Computed values

| Crystal | System | Method | Remark | Result |
|---|---|---|---|---|
| a free-standing (110) film of 8 cation layers cut from polar orthorhombic (Pca21) HfO2 | polar axis c, at +1.5% biaxial strain, bare | one-shot HSE06 on r²SCAN+rVV10 orbitals and geometries | not checked against measurements; the k-mesh can miss a band edge | electron affinity (from the bulk band edge, mean of both faces) 0.79 eV |
| unsupported (110) nanosheet comprising 8 cationic layers of m-Hf0.5Zr0.5O2 (P21/c) | Hf/Zr/Hf/Zr plane sequence, bare faces | r²SCAN+rVV10 | not checked against measurements; the k-mesh can miss a band edge | electron affinity (from the bulk band edge, face with the higher vacuum level) 1.83 eV; electron affinity (from the bulk band edge, face with the lower vacuum level) 1.79 eV |
| vacuum-separated ZrO2 (110) slab containing 6 cation planes and constructed from the tetragonal structure (space group P42/nmc) | Miller indices referred to a 3.6 × 3.6 × 5.2 Å cell, 2×1 surface cell, clean surfaces, symmetry-constrained | r²SCAN+rVV10 | not checked against measurements; keeps its phase only while its symmetry is held; the k-mesh can miss a band edge | electron affinity (from the bulk band edge, mean of both faces) 3.91 eV |